1. fluorinated HfO₂(1̄11) (monoclinic, rearranged, with F) + 4.6 adsorbed HF per nm², 1.31 nm² cell: r2SCAN+rVV10 (remark: a rebuilt layer, which a real surface needn't reach; from a provisional projection) ICOHP_avg of unbroken back bonds to F and O (pre-modification, surface Hf that bonds to 1 added F) -3.93 eV, modified-surface average ICOHP of uncleaved back bonds to fluorine and oxygen, for surface hafnium bound to 1 of the introduced fluorine atoms -3.82 eV